Calculated properties

orthorhombic HfO$_2$ (space group Pca2$_1$), (F$_{\mathrm{O}}$ + H$_{\mathrm{i}}$) complex, charge -2, at a 3-fold site of O, C1 symmetry, local vibrational mode: the 3rd highest of 3 by PBEsol at r²SCAN's lattice => harmonic frequency calculated in the 96-atom host supercell with one k-point 834 1/cm
a-InGaZnO (In:Ga:Zn = 1:3:6), O atom (bonded to 2 Ga and 1 Zn at 1.86 to 2.02 Å), defect-free quenched configuration #7 by DFT (r2SCAN) (remark: such values missed their lab check; a learned potential made the glass) => oxygen-17 quadrupolar coupling C_Q 5.74 MHz, quadrupolar asymmetry 0.22
strontium- and zirconium-codoped wurtzite GaN, with 12.5% and 12.5% of cation sites occupied, respectively, stress-free, single Ga$_{36}$Sr$_6$Zr$_6$N$_{48}$ special quasirandom structure, lowest-barrier path found without constraints for polarization reversal in 48 formula units by r²SCAN+rVV10 (remark: not checked against measurements) => ferroelectric switching barrier 68.3 meV per formula unit
In-Ga-O in the amorphous phase (In:Ga at. ratio 1:2), In atom (neighbours O at 2.07, 2.08, 2.09, 2.10 and 2.59 Å; nearest metal Ga at 3.14 Å; 2.73 Å from the defect) at interstitial H (charge +1; as a hydroxyl; nearest metals Ga at 2.3 Å, Ga at 2.7 Å, In at 2.7 Å, Ga at 2.8 Å and Ga at 2.9 Å) by LAK ΔSCF on r²SCAN geometries (remark: not checked against measurements; a learned potential made the glass; includes a lasting rearrangement of the glass; without the cell's charged background, about 0.2 eV higher per unit of positive charge) => In 3d core-level shift (CLS) from the mean In binding energy in the pristine film 0.28 eV
the transition state of the gas-phase protolysis SiH2I2 + HBr → SiHBrI2 + H2, singlet path by ωB97X-D3(BJ) => abs(ν$_{imag}$) 804 1/cm, length of the additional Si-H bond between the two reactants 1.80 Å, Si-H Mayer bond order (extra bond between the reactants) 0.23, net charge of the first reactant fragment from Hirshfeld population analysis 0.15 e
rupture of the Si–O linkage of Si(OSiH$_3$)(OH)F-OSiH$_3$ (a molecular model of SiO$_2$) on attack by HF together with H$_3$PO$_4$ in water, associative reaction path, 1 M etchant as a preformed complex, 3 added explicit waters by ωB97M-V/SMD//B3LYP-D4 (remark: this method missed its lab check) => Gibbs free energy barrier at 25 °C (largest rise from the reactants or any preceding minimum) 37.8 kJ/mol, log10 of the reaction rate per bond in 1/s from the Eyring equation at 25 °C with the preassociated etchant complex at 1 M 6.2
intact Hf–O bond near the amorphous HfO$_2$/amorphous SiO$_2$ interface, 0.9 Å into the amorphous HfO2 from interface 2, total charge 0, reaction: Hf-O + H2 → Hf-H + H-O by hybrid DFT (HSE06) (remark: one path at one site in one model; the bonds that change differ from those named; not checked against measurements) => initial-state energy relative to the isolated neutral site and gas-phase H$_2$ 0.54 eV, TS energy referenced to the separated reactants, neutral site and gas-phase H$_2$ 1.85 eV, energy of the final state with respect to the neutral site plus free H$_2$ 1.27 eV
near-interface In vacancy at Al$_2$O$_3$ on In-terminated InP(001), 1.2 Å into the InP from interface 1, the upper cation-terminated (001) face of InP against Al2O3, at a site bonded to 2 O + 2 P, Fermi level at the VBM of InP, against tetragonal In by hybrid DFT (HSE06) (remark: one site in one model; a hybrid's energy for a metal is a doubtful reference; not checked against measurements) => formation energy (q = -1) 3.38 eV, formation energy (q = -2) 5.11 eV, formation energy (q = -3) 6.73 eV
the reaction TiI4* → TiI3* + I* on Al-terminated Al3Ti(110) precovered with 17.1 Al per nm², 1.4 nm² cell by harmonic transition-state theory on r²SCAN+rVV10//rev-vdW-DF2 (remark: the same calculation in rev-vdW-DF2 missed its lab check on clean surfaces' barriers; an adsorbed state may be short-lived; it may split as it lands; the saddle has no imaginary mode on a rigid slab; may be too fast, as any rise to the separated fragments isn't counted) => log₁₀ of the forward rate constant k$_f$ (s⁻¹) at 200 °C 11.7, log₁₀ of the forward rate constant k$_f$ (s⁻¹) at 300 °C 11.8, log₁₀ of the forward rate constant k$_f$ (s⁻¹) at 400 °C 11.8
rutile SnO$_2$, (Ga$_{\mathrm{Sn}}$ + Ga$_{\mathrm{Sn}}$) complex, charge -1, spin 1/2, about Cs symmetry, nucleus: O with 2 Ga at 2.17 Å and 1 Sn at 2.18 Å, with the most spin by PBEsol on HSE06 geometries => isotropic part of the ¹⁷O hyperfine tensor -21.5 MHz, anisotropic ¹⁷O hyperfine coupling constant b (A∥ = a + 2b) -83.6 MHz, ¹⁷O nuclear quadrupole coupling e²Qq/h -5.70 MHz, site spin magnetisation (Voronoi-cell integration) 0.587 electrons
tetragonal IrO$_2$ (space group P4$_2$/mnm), C$_{\mathrm{i}}$ defect, ground-state configuration, C kicks out O and occupies its site, 1 O neighbours, host O off lattice sites, C supplied by CH$_4$ with H$_2$ evolved by DFT (r2SCAN) (remark: not checked against measurements) => solution energy without ZPE correction 5.28 eV, dissolution energy including zero-point vibrational energy 4.77 eV
gaseous Cu(hfac)2, name: bis(hexafluoroacetylacetonato)copper by ωB97M-V//ωB97X-D3(BJ) (remark: not checked against measurements) => vertical IE 9.99 eV, EA_adiab 2.96 eV, vertical photodetachment energy of the anion 4.07 eV